Computed values

tetragonal MgPd₄Zn₂Ga (P4/mmm)
functional: MACE-MPA-0 (machine-learned potential)
atomic volume: 14.9 Å3/atom

triclinic Ba₃Hf₃Sb₂P₄ (P1̄)
functional: SevenNet-l3i5 (machine-learned potential)
atomic volume: 27.2 Å3/atom

L12 Pt₃Cd
functional: DFT-PBEsol
atomic volume: 15.7 Å3/atom

trigonal PbGe₈Si₃ (P3m1)
functional: DFT-PBEsol
atomic volume: 23.3 Å3/atom

triclinic ordered AgZnAl₀.₅Ga₀.₅Se₃ (P1)
functional: DFT (LDA)
atomic volume: 23.1 Å3/atom

tetragonal Zn₃Ir (I4/mmm)
functional: DFT-HSE06
atomic volume: 13.8 Å3/atom

tetragonal MnCo₄ (I4/m)
functional: DFT-r2SCAN
remark: doubtful
atomic volume: 11.5 Å3/atom

LaPtGa3 (Fmm2)
functional: DFT-r2SCAN
atomic volume: 20.1 Å3/atom